DFT results

We ran SOGGA11 on the Ti-V compound Ti₃V₂ in No. 166 and found that its formation energy from the elements is 0.08 eV per atom. When the Mg-Pt-Pd-Ag compound Mg₄Pt₂PdAg in No. 166 is calculated with r2SCAN+rVV10+SOC, the mean density of states in a window of roughly ±0.2 eV centred on E_F is 0.320 states/eV per atom. We ran PBEsol on the Mn-Fe-Pb-Ga compound Mn₄Fe₂PbGa in No. 115 (remark: not the ground state; doubtful: the cells may be in different spin or electronic states, so their differences needn't come from the stated change) and found that its V/N is 12.7 Å^3/atom. We ran HSE06 on the uranium iron silicide UFe₄Si₄ in No. 87 (remark: not the ground state) and found that its mean density of states in a window of roughly ±0.2 eV centred on E_F is 0.231 states/eV per atom, its electron spin polarization in an energy window around E_F is -16.77 % and its largest local magnetic moment (spin contribution) is 1.997 μB.